the copper indium zirconium selenide CuInZrSe$_3$ (space group P2$_1$/m, no. 11) was studied in r2SCAN, where its average distance from the Cu site to its 8 nearest neighbors equals 2.682 Å.